DFT results

| Crystal | Space group | System | Functional | Remark | Surface energy σ [J/m^2] |
|---|---|---|---|---|---|
| ordered In0.5Ga0.5Sb | Pmc21, No. 26 | (010)-oriented surface, film thickness 7.7 Å | r2SCAN | - | 0.41 |
| hafnium titanium silicide (HfTiSi) | Pnma, No. 62 | (010)-oriented surface, film thickness 3.6 Å | r2SCAN | - | 2.30 |
| Pd5Zn4Al | P4/mmm | (110) surface, 4.4 Å film | PBEsol | - | 1.40 |
| intermetallic Ti2TaCo3 | Imma, No. 74 | (001)-oriented surface, film thickness 17.6 Å | r2SCAN | - | 2.51 |
| Fe2P2O7 | C2/m, No. 12 | (010)-oriented surface, film thickness 12.0 Å | optB88-vdW | doubtful: it includes the strain energy of another functional's geometry | 0.73 |
| sodium yttrium thallium chloride (NaYTl2Cl6) | R-3, No. 148 | (11-20)-oriented surface, film thickness 15.0 Å | PBEsol | - | 0.25 |
| intermetallic Pt3Cu4Al | R3m, No. 160 | (11-20)-oriented surface, film thickness 6.8 Å | r2SCAN | - | 1.70 |
| Hf2CuZn6 | P-3m1 | (0001) surface, 11.1 Å film | HSE12s | doubtful: it includes the strain energy of another functional's geometry | 1.11 |
| yttrium platinum germanide (YPt4Ge) | Pmma, No. 51 | (001)-oriented surface, film thickness 6.8 Å | PBEsol | - | 1.09 |
| Sr2CaBN3 | P4/mmm, No. 123 | (110)-oriented surface, film thickness 10.4 Å | r2SCAN | - | 0.55 |
| cesium bismuth fluoride (Cs2BiF6) | Fm-3m, No. 225 | (111)-oriented surface, film thickness 21.5 Å | r²SCAN+SOC | doubtful: it includes the strain energy of another functional's geometry | 0.07 |
| silver cadmium aluminum sulfide (AgCd2AlS4) | I-42m, No. 121 | (100)-oriented surface, film thickness 14.3 Å | PBEsol | - | 0.68 |
| Ru3CuAl8 | Immm | (010) surface, 8.3 Å film | MACE-MPA-0 (machine-learned potential) | - | 1.46 |
| intermetallic Y3Cu4Zn2 | C2/m, No. 12 | (010)-oriented surface, film thickness 8.5 Å | r2SCAN | - | 1.35 |
| intermetallic Fe5Co3PdNi | P4mm, No. 99 | (110)-oriented surface, film thickness 5.7 Å | r2SCAN | - | 2.19 |
| intermetallic CoAl3 | P42/mnm, No. 136 | (100)-oriented surface, film thickness 6.2 Å | r2SCAN | - | 2.05 |
| FeCr2Se4 | C2/m | (010) surface, 5.4 Å film | MACE-MPA-0 (machine-learned potential) | - | 0.49 |
| intermetallic Zr5Fe4Co | P4/mmm, No. 123 | (101)-oriented surface, film thickness 9.2 Å | EAM (force field) | - | 2.59 |
| intermetallic MgPt2Zn2Ga2 | R-3m, No. 166 | (11-20)-oriented surface, film thickness 10.8 Å | r²SCAN+D3(BJ)-ATM | doubtful: it includes the strain energy of another functional's geometry | 1.36 |
| intermetallic Fe5Co3Pd2 | P4/mmm, No. 123 | (101)-oriented surface, film thickness 10.8 Å | PET-OMat-S (machine-learned potential) | - | 2.23 |
| intermetallic Ta5Au | Cmmm, No. 65 | (100)-oriented surface, film thickness 5.1 Å | HISS | doubtful: it includes the strain energy of another functional's geometry | 2.92 |
| intermetallic Ta3Mo | C2/m, No. 12 | (100)-oriented surface, film thickness 9.2 Å | N12 | doubtful: it includes the strain energy of another functional's geometry | 2.81 |
| intermetallic PdAu3Cu2In3 | P-62m, No. 189 | (10-10)-oriented surface, film thickness 19.8 Å | HSE06 | doubtful: it includes the strain energy of another functional's geometry | 1.00 |
| strontium palladium ruthenium germanide (SrPdRuGe2) | I-4m2, No. 119 | (100)-oriented surface, film thickness 6.3 Å | HSE06 | doubtful: it includes the strain energy of another functional's geometry | 1.33 |
| B19 TiAu | Pmma | (100) surface, 18.4 Å film | HSE12s | doubtful: it includes the strain energy of another functional's geometry | 1.53 |
| yttrium zirconium germanide (YZrGe) | P4/nmm, No. 129 | (100)-oriented surface, film thickness 12.4 Å | PBEsol | - | 1.63 |
| intermetallic Pt3Ni4 | R-3m, No. 166 | (11-20)-oriented surface, film thickness 5.3 Å | PET-OMat-S (machine-learned potential) | - | 2.06 |
| Rh2O3(II) | - | (100)-oriented surface, film thickness 10.8 Å | CHGNet 0.3.0 (machine-learned potential) | - | 0.63 |
| RbHgF2Br | P21/m, No. 11 | (110)-oriented surface, film thickness 15.6 Å | PBEsol | - | 0.11 |
| TiNb2Mo | Fm-3m | (110) surface, 9.1 Å film | PBEsol | - | 2.35 |
| lanthanum chromium arsenide (LaCrAs2) | R-3m, No. 166 | (11-20)-oriented surface, film thickness 6.0 Å | HSE06 | doubtful: it includes the strain energy of another functional's geometry | 1.10 |
| ordered In0.5Al0.5S | C2, No. 5 | (100)-oriented surface, film thickness 5.0 Å | PBEsol | - | 0.16 |